We ran DFT (PBE) on Gd2CuS4 in C2/m and found that its volumetric mass density is 5.44 g cm⁻³ and its cohesive energy is 4.76 eV per atom.

We ran DFT (r2SCAN) on Gd5Ag2Au8In5 in I4/mmm and found that its volumetric mass density is 12.22 g cm⁻³, its decomposition energy (negative if stable) is 21 meV per atom, its cohesive energy is 3.93 eV per atom and its DOS at E_F is 0.38 per eV per atom.

When KUOsO6 in F-43m is calculated with r²SCAN+U, the volumetric mass density is 7.18 g cm⁻³ and the decomposition energy (negative if stable) is 71 meV per atom.

We ran r²SCAN+rVV10 on BeNi3S4 in P-4m2 and found that its volumetric mass density is 4.28 g cm⁻³, its cohesive energy is 4.46 eV per atom and its DOS at E_F is 0.298 per eV per atom.